Calculated properties

Formula; System; Functional; Remark; Result
gallium-doped wurtzite ZnO (8.33% of the cation sites) with 4.17% compensating cation vacancies; zero external stress, single Zn42Ga4O48 SQS cell, concerted ferroelectric switching via layered hexagonal geometry; r2SCAN+rVV10; -; "ferroelectric polarization Ps along c, half of the total reversal 2P_s 84.3 μC cm⁻²; mean anion–cation relative displacement 1.228 angstrom; anion effective charge Z_eff averaged over its displacement -2.00 e"
wurtzite Zn0.67Mg0.33O with Ga on 8.33% of the cation sites and compensating vacancies on 4.17% of the cation sites; stress-free, one quasi-random Zn26Mg16Ga4O48 cell, uniform polarization reversal through the layered hexagonal structure; DFT-r2SCAN; -; ferroelectric polarization Ps along c, half of the total reversal 2P_s 74.8 μC cm⁻²
aluminum-doped wurtzite Zn0.67Mg0.33O (4.17% of the cation sites) with 2.08% compensating cation vacancies; zero external stress, single Zn29Mg16Al2O48 SQS cell, concerted ferroelectric switching via layered hexagonal geometry; DFT-r2SCAN; -; ferroelectric polarization Ps along c, half of the total reversal 2P_s 81.8 μC cm⁻²
wz-ZnS with a cation-site Mg concentration of 50%; zero external stress, single Zn24Mg24S48 SQS cell, concerted ferroelectric switching via layered hexagonal geometry; DFT (LDA); -; ferroelectric polarization Ps along c, half of the total reversal 2P_s 60.9 μC cm⁻²
wz-AlN with a cation-site Y concentration of 33.3%; (0001) film with εxx = εyy = +3% in the film plane, one Al32Y16N48 SQS supercell, all dipoles reversed together via the layered hexagonal structure; DFT (LDA); -; ferroelectric polarization Ps along c, half of the total reversal 2P_s 86.6 μC cm⁻²
polar Pca2₁ orthorhombic Hf0.5Zr0.5O2; ε = -2% (biaxial), (101) film, Hf16Zr16O64 SQS supercell, uniform P reversal along the tetragonal-mediated path; DFT-PBEsol; not checked against measurements; ferroelectric polarization Ps along c, half of the total reversal 2P_s 58.7 μC cm⁻²
wz-AlN with a cation-site Y concentration of 8.33%; (0001) film with εxx = εyy = -1% in the film plane, one Al44Y4N48 SQS supercell, all dipoles reversed together via the layered hexagonal structure; DFT-r2SCAN; -; ferroelectric polarization Ps along c, half of the total reversal 2P_s 131.7 μC cm⁻²
polar orthorhombic (Pca21) ZrO2; (101) film at 0% biaxial strain, uniform polarization reversal with the polar and spacer layers swapping roles; DFT-PBEsol; not checked against measurements; ferroelectric polarization Ps along c, half of the total reversal 2P_s 54.5 μC cm⁻²